Calculated properties

| Crystal | Symmetry | Case | Theory | Remark | Result |
|---|---|---|---|---|---|
| InGaAl2N4 | P3m1 | +2% biaxial strain in the (11-20) plane, other dimensions held | HSE06@PBE | - | calculated energy band gap 1.86 eV |
| barium mercury phosphide (BaHg2P2) | I4/mmm | - | PET-MAD-S 1.6 (machine-learned potential) | - | ΔEf -0.43 eV per atom |
| HfZrN2 | P-6m2 | P-6m2 order with 17% unlike pairs | AM05 | - | calculated energy band gap 0.00 eV |
| indium gallium aluminum oxide (In2GaAlO6) | Cm | - | DFT (PBEsol) | - | ΔEf -2.00 eV per atom |
| GaAlSbBi | P3m1 | - | DFT (PBE) | without LO-TO splitting | top zone-centre optical mode 299 cm⁻¹ |
| ZrTiH2 | Pmmm | +2% uniaxial strain along [010] | RPBE | - | mean atomic volume 11.9 Å³ per atom |
| tungsten molybdenum rhenium sulfide (W2MoReS8) | P3m1 | +3% shear, axes [1-100] and [0001] | DFT-LDA | - | density of states N(E) averaged over approximately EF ± 0.4 eV 0.291 states/eV per atom |
| CoCu3Al8 | C2 | +1.5% biaxial strain in the (001) plane | DFT (PBEsol) | - | density of states N(E) averaged over approximately EF ± 0.4 eV 0.398 states/eV per atom; E(ε) − E(0) 2.661 meV atom⁻¹; direction-averaged in-plane stress σip (positive for tension) 1.937 GPa |